gaseous GaFBr2⁻ (doublet, anion of: dibromofluorogallium) was studied in ωB97X-D3(BJ), where its d(Ga–F) equals 1.813 angstrom, its r(Ga-Br) (center to ligand) equals 2.412 angstrom, its Br-Ga-Br bond angle equals 109 °, its minimum bond angle θ(Br–Ga–F) equals 106 ° and its maximum Br-Ga-F angle equals 107 °. NiAl [Pm-3m] (under a constant hydrostatic pressure of 4 GPa, in tension along [111], other stresses relaxed, stress and strain counted from the hydrostatic state) was studied in PBEsol (remark: not checked against measurements; in r2SCAN an instability sets in before the peak), where its theoretical tensile strength, taken at the first true-stress peak equals 26.0 GPa and its engineering strain corresponding to the ideal tensile strength equals 25 %. the Kr + Os system (two neutral atoms in free space) (lowest electronic state found, relative to the separate atoms) was studied in scalar-relativistic r2SCAN (remark: not checked against measurements; lacks spin-orbit coupling, which matters here), where its E_int at R = 1.8 Å equals 7.256 eV, its E_int at R = 2 Å equals 3.358 eV, its E_int at R = 2.2 Å equals 1.542 eV, its E_int at R = 2.4 Å equals 0.663 eV, its E_int at R = 2.6 Å equals 0.270 eV and its E_int at R = 2.8 Å equals 0.093 eV. Within B2GP-PLYP-D3(BJ)//ωB97X-D3(BJ), the gas-phase dissociative ionization e⁻ + MoCp(OH) → MoCp + OH⁺ + 2 e⁻ (remark: not checked against measurements) is found to have a thermodynamic energy threshold E_thr at 0 K of 18.45 eV. (3-aminopropyl)triethoxysilane adsorbed on amorphous HfO2 with 6.7 OH per nm² (coverage 0.42 per nm², intact) was studied in r2SCAN+rVV10 (remark: not checked against measurements; one small patch, and a learned potential made the glass), where its energy of adsorption, negative when adsorption is favorable equals -2.14 eV. substitutional N at the O site in amorphous Ga2O3 (at an O site originally bonded to Ga at 1.81 Å, Ga at 1.89 Å, Ga at 1.90 Å, Fermi level at the conduction band minimum, against ½N2 and ½O2) was studied in HSE06 (remark: a learned potential made the glass; not checked against measurements, and a related check on crystals missed; a single hole may be bound too weakly; one site in one model), where its formation energy at charge 0 equals 4.71 eV. Within transition-state theory on rev-vdW-DF2//r2SCAN+rVV10, WF6 adsorbed on a full inhibitor layer of acetylacetone (enol) (bound by Hacac + NH2* → C5H7O2* + NH3; 3.4 per nm²) on amorphous Si3N4 with 4.3 NH2 and 4.3 NH per nm² (1.16 nm² cell, gas at 10 Pa) (remark: not checked against measurements; its electronic state is in doubt; one patch of a glass that a learned potential made; the slab has a lower form; with estimated vibrations) is found to have a base-10 logarithm of the equilibrium fractional coverage of the intact adsorbate at 400 °C, without reactions of -10.3. A surface Ru atom (bonded to 9 Ru, and to Ti of the adsorbate; level with the adsorbate-free surface's top heavy atom) beside the adsorbed product of the step TiCl4 → TiCl3* + Cl* on bare Ru(0001) (coverage 0.99 per nm²) was studied in RPBE ΔSCF on r2SCAN+rVV10 geometries (remark: its lab check passed, but had no case like this; the product may have lower forms), where its binding energy of the Ru 3d5/2 photoemission line (zero at the Fermi level, calibrated using one measured line) equals 279.61 eV and its binding energy offset of the ruthenium 3d5/2 photoemission peak from the substrate's own peak equals -0.38 eV. Within a collision-limit estimate on PBE0-D3(BJ), the gas-phase reaction ZnMe(OCH2CF3) → ZnMe + OCH2CF3 (remark: not checked against measurements) is found to have a maximum possible log10 k∞ at 200 °C, k∞ in s⁻¹ of -22.4, a maximum possible log10 k∞ at 300 °C, k∞ in s⁻¹ of -15.3 and a maximum possible log10 k∞ at 400 °C, k∞ in s⁻¹ of -10.3. the reaction Ir(EtCp)(chd)* → Ir(cyclo[CH2CHCHCHCHCH])(EtCp)* + H* on Ir(211) (chd: 1,3-cyclohexadiene) was studied in harmonic transition-state theory on rev-vdW-DF2 (remark: this method missed its lab check on barriers; DFT didn't follow the whole path), where its log10 of the forward rate constant in s⁻¹ at 200 °C equals 11.3, its log10 of the forward rate constant in s⁻¹ at 300 °C equals 11.5, its log10 of the forward rate constant in s⁻¹ at 400 °C equals 11.7, its common logarithm of the rate constant of the back reaction in s⁻¹ per site, at 300 °C and unit coverages equals -0.4 and its common logarithm of the reaction probability per molecule striking the surface from the gas at 300 °C equals 0.0. Within PBE0-D3(BJ)/SMD//B3LYP-D4, the aqueous cleavage of the Si-Si bond of Si(OH)3-SiH3 (a cluster model of silicon) by H2F3⁻ (3 further explicit waters, etchant at 1 mol/L, associative path) (remark: this method missed its lab check) is found to have an activation free energy at 25 °C (largest rise from the reactants or any earlier minimum) of 54.8 kJ mol⁻¹ and a log10 of the per-bond transition state theory rate in s⁻¹ at 25 °C in 1 M etchant of 3.2. H trapped at a vacancy of N in ZrN [Fm-3m] (H next to 6 Zr) was studied in r2SCAN, where its H LVM energy (lowest of 3 modes, fixed host) equals 98 meV, its energy quantum of the second-highest of the three localised hydrogen vibrations with the host held fixed equals 98 meV and its highest of the three localised-mode energies of hydrogen (frozen host) equals 98 meV. Heusler AgAuZn2 ((111) top surface, current along [10-1], single crystal with fully diffuse surfaces) was studied in r2SCAN + a Boltzmann size-effect model (remark: not checked against measurements; its bulk resistivity comes from a calculation that missed its lab check), where its thin-film resistivity at 295 K and 5 nm thickness equals 15.2 micro-ohm cm, its thin-film resistivity at 295 K and 10 nm thickness equals 10.9 micro-ohm cm and its thin-film resistivity at 295 K and 20 nm thickness equals 8.58 micro-ohm cm. Within HSE06, an arsenic substitutional in diamond (C) (in its lowest form at each charge) is found to have a defect relaxation volume for q = 0 of 11.6 Å3, a slope of the defect formation energy versus biaxial strain in the (001) plane (tensile positive) for charge state 0 of -598 meV/%, a lowest slope of formation energy vs. tensile strain among defect orientations, uniaxial stress along [110], charge 0 of -337 meV/% and a rate of change of the formation energy with uniaxial-stress tensile strain along [110], q = 0, highest value over orientations of -255 meV/%. Within ωB97M-V//ωB97X-D3(BJ), the gas-phase dissociation SiMe2(NHSiMe3) → SiMe2 + NHSiMe3 (remark: not checked against measurements) is found to have a ΔE_diss(0 K) of 3.59 eV. Within transition-state theory on r2SCAN+rVV10, the ligand transfer Cl* + H(Me2amd) → Me2amd* + HCl (Me2amd = N,N'-dimethylacetamidinate), which hands Me2amd to a top Cu atom (originally bonded to 3 Cl) on CuCl(110) (1.60 nm² cell) (remark: this method missed its lab check on barriers; a higher saddle may lie on the way; the products lie above the transition state; the whole slab distorted, so it may not be the real surface) is found to have a base-10 logarithm of the forward rate constant in s⁻¹ at 150 °C, with the adsorbed state as the initial state of -3.8, a base-10 logarithm of the forward rate constant in s⁻¹ at 250 °C, with the adsorbed state as the initial state of -0.8 and a base-10 logarithm of the forward rate constant in s⁻¹ at 350 °C, with the adsorbed state as the initial state of 1.3. the gas-phase DEA channel MoCl5(NH2) + e⁻ → MoCl5 + NH2⁻ was studied in r2SCAN-D4//ωB97X-D3(BJ) (remark: not checked against measurements), where its thermodynamic energy threshold E_thr at 0 K equals 1.02 eV. Within r2SCAN, an O atom (bonded to 2 In, 1 Ga and 1 Zn at 1.88 to 2.26 Å) in a-InGaZnO4 (cooling rate 3 K/ps) (defect-free, quenched sample 2) (remark: such values missed their lab check; a learned potential made the glass) is found to have a NQCC C_Q for ¹⁷O of -2.98 MHz and an EFG asymmetry parameter η of 0.63. Within r2SCAN+rVV10//rev-vdW-DF2, CO adsorbed on Co(0001) (0.85 nm² cell) (remark: not checked against measurements) is found to have a mean adsorption energy (per adsorbate, negative for favorable adsorption) at a surface density of 1.2 nm⁻² of -1.69 eV. Within r2SCAN+rVV10, the band of the rock of GeH3 bonded to Ge (2 modes per cell) at the reacting site after the step GeH4(g) → GeH3* + H* (at the two atoms of one dimer (bare Si and bare Ge)) on otherwise H-passivated Si(001)-(2×1) surface (2.4 nm² cell) (remark: not checked against measurements; this method's intensities are noisy on Si and Ge, and weak ones by twofold or more; the product may have lower forms) is found to have a per-cell infrared absorption intensity for light polarized normal to the surface of 0.8 km/mol. Within r2SCAN, vanadium (V, which isn't a vacancy) on Ti's site in anatase TiO2 [I41/amd] (charge +1) (remark: such values missed their lab check) is found to have an initial-state O 1s core-level binding-energy shift relative to the perfect crystal, averaged over 2 atoms 1.8 Å from the defect center of 0.51 eV, an oxygen 1s initial-state chemical shift in binding energy, referenced to the perfect lattice and averaged over the 2 atoms in the lower-valued of 2 distinct sets lying 1.9 Å from the centre of the defect of 0.18 eV, a mean O 1s BE shift vs. defect-free bulk in the initial-state approximation (2 atoms 1.9 Å from the defect centre, higher-valued of 2 groups at this distance) of 0.36 eV, an initial-state O 1s core-level binding-energy shift relative to the perfect crystal, averaged over 2 atoms 3.8 Å from the defect center of 0.07 eV and an initial-state O 1s core-level binding-energy shift relative to the perfect crystal, averaged over 2 atoms 4.2 Å from the defect center of 0.16 eV. Within PBE0-D3(BJ), the gas-phase reaction AlH3(NEtMe2) → AlH3 + NEtMe2 is found to have an initial-state Al-N bond length for the ligand that is lost of 2.060 angstrom, a total Wiberg-Mayer bond order to the leaving ligand of 0.42, a relaxed force constant of the bond that breaks of 115 N/m, an atoms-in-molecules (AIM) charge on the leaving ligand in the reactant of 0.00 e and a D_e (frozen fragment geometries) of 171 kJ mol⁻¹. the aqueous cleavage of the Si-N bond of SiF3-NHSiH3 (a cluster model of silicon nitride) by NH3 (3 further explicit waters, etchant at 1 mol/L, associative path) was studied in DLPNO-CCSD(T)/CBS//B3LYP-D4 plus ωB97M-V/SMD solvation (remark: this method missed its lab check; the change with temperature is unreliable; ωB97M-V's Si-N barriers are far below those from measured etch rates), where its log10 of the per-bond transition state theory rate in s⁻¹ at 80 °C in 1 M etchant equals 3.8. Within optB88-vdW//rev-vdW-DF2, the reaction Hhfac* → hfac* + H* on Rh(111) (Hhfac: hexafluoroacetylacetone (enol), hfac: hexafluoroacetylacetonate) (remark: not checked against measurements) is found to have a reaction energy with each species adsorbed separately of -0.06 eV. Within CCSD(T)//ωB97X-D3(BJ), the gas-phase dissociation SF6 → SF5 + F (remark: not checked against measurements) is found to have a ΔE_diss(0 K) of 4.48 eV. Within ωB97M-V//ωB97X-D3(BJ), the gas-phase dissociation SiBr⁺ → Si⁺ + Br (remark: not checked against measurements) is found to have a dissociation energy (T = 0 K) of 4.52 eV. Within optB88-vdW//rev-vdW-DF2, the reaction TiCp2* + H* → Ti(Cp)* + CpH* on Si-terminated C54-TiSi2(111) (remark: this method puts whole depositions too far uphill) is found to have a reaction energy with each species adsorbed separately of -0.60 eV. Within transition-state theory on HSE06-D3(BJ)//r2SCAN+rVV10, H2 adsorbed on Cu2O(100) with 5.6 bridging OH per nm² (a model of copper's native oxide), carrying the product of Mo(CO)6 → Mo(CO)5* + CO (1.43 nm² cell) (remark: not checked against measurements) is found to have a k_B T² d ln k_des/dT for molecular desorption at 250 °C of 0.02 eV, a log10 of the molecular desorption rate constant in s⁻¹ at 150 °C of 11.8, a log10 of the molecular desorption rate constant in s⁻¹ at 250 °C of 11.9, a log10 of the molecular desorption rate constant in s⁻¹ at 350 °C of 11.9 and a log10 of the molecular desorption rate constant in s⁻¹ at 450 °C of 11.9. Within transition-state theory on ωB97M(2)//PBE0-D3(BJ), the gas-phase reaction Hf(NMe2)3(OiPr) → Hf(NMe2)3(OH) + propene (remark: not checked against measurements) is found to have a log10 of the high-pressure-limit rate constant in s⁻¹ at 200 °C of -16.6, a log10 of the high-pressure-limit rate constant in s⁻¹ at 300 °C of -11.3 and a log10 of the high-pressure-limit rate constant in s⁻¹ at 400 °C of -7.6. Within r2SCAN+rVV10, SiMe3(NMe2) adsorbed on fluorinated α-Al2O3(0001), with 15.3 bridging F per nm² (coverage 0.73 per nm², intact) (remark: not checked against measurements) is found to have an energy of adsorption, negative when adsorption is favorable of -0.49 eV. Within ωB97M-V/SMD//B3LYP-D4, B–O scission in [B(OH)3-OH]⁻(aq) by HF(aq) (3 further explicit waters, etchant at 1 mol/L, dissociative path) (remark: this method missed its lab check) is found to have a ΔE‡_elec(gas) contribution to ΔG‡ (25 °C) of 76.4 kJ mol⁻¹, an implicit solvation contribution to the free energy barrier at 25 °C of -43.0 kJ mol⁻¹, a ΔZPVE term in ΔG‡ (25 °C) of -6.9 kJ mol⁻¹, a thermal enthalpy correction to ΔG‡ (excluding ZPE) at 25 °C of 1.4 kJ mol⁻¹ and an entropic component of the activation free energy (−TΔS, 25 °C) of -2.5 kJ mol⁻¹. Within rev-vdW-DF2 with spin-orbit coupling, a bilayer of PtSSe (S-Pt-Se from the bottom) on H-MoTe2 in AbA BaC stacking (sites lettered from the bottom, anions in capitals, strained to a common lattice) (remark: not checked against measurements) is found to have a valence band maximum at the K point with respect to the top-surface vacuum level of -4.719 eV, a fraction of the VBM state localized on layer 1 from the bottom of 98 %, a fraction of the VBM state localized on layer 2 from the bottom of 2 %, a CBM at 0.73 of Γ→K vs. vacuum (top surface) of -4.399 eV, a fraction of the CBM state localized on layer 1 from the bottom of 7 % and a fraction of the CBM state localized on layer 2 from the bottom of 93 %.